Computed values

Compound	Space group	Functional	Average distance from Cr to its 14 nearest neighbors [Å]	Average distance from W to its 14 nearest neighbors [Å]
V$_{8}$CrW$_{3}$	C2/m	PBEsol	2.781	2.789